Compound	Theory	Result
pseudomorphic Ti/Pd(111)	r²SCAN+rVV10	equibiaxial mismatch strain εxx = εyy relative to the film's own hcp (0001) (tensile > 0) -6.0 %
pseudomorphic Ag/Pd(100)	r²SCAN+rVV10	epitaxial strain vs. relaxed fcc (100) of the film material (tension > 0) -4.6 %
pseudomorphic Pt/Rh(100)	r²SCAN+rVV10	epitaxial strain vs. relaxed fcc (100) of the film material (tension > 0) -3.5 %
pseudomorphic Os/Ni(111)	r²SCAN+rVV10	equibiaxial mismatch strain εxx = εyy relative to the film's own hcp (0001) (tensile > 0) -10.3 %
pseudomorphic Os/Nb(100)	r²SCAN+rVV10	biaxial strain ε vs. bcc (100) at equal volume per atom (tensile > 0) 8.7 %
pseudomorphic Re on clean Ta-terminated θ-TaN(0001)	r²SCAN+rVV10	equibiaxial mismatch strain εxx = εyy relative to the film's own hcp (0001) (tensile > 0) 6.5 %
coherent epitaxial Mg layer on clean MgO(100)	r²SCAN+rVV10	biaxial strain ε vs. fcc (100) at equal volume per atom (tensile > 0) -6.3 %
coherent epitaxial Zn layer on clean TiN(100)	r²SCAN+rVV10	biaxial strain ε vs. bcc (100) at equal volume per atom (tensile > 0) -2.2 %